Fe2Ni5Pd5 (Pmmm), 1 + 1 superlattice
functional: r2SCAN-L
remark: doubtful: it includes the strain energy of another functional's geometry
E<sub>form</sub>: -0.02 eV per atom